First-principles data

Formula & Case & Method & Shortest bond from adsorbate Co to surface Co [Å] & Shortest bond from adsorbate C to surface Co [Å] & Shortest bond from adsorbate O to surface Co [Å] & Longest C-C bond length within the adsorbate [Å] & Longest Co-O bond length within the adsorbate [Å] & Longest C-O bond length within the adsorbate [Å] \\
\hline
Co(C5H7O2)2 adsorbed on the (0001) facet of Co & acac: acetylacetonate & rev-vdW-DF2 & 2.46 & 2.02 & 2.05 & 1.51 & 1.94 & 1.39 \\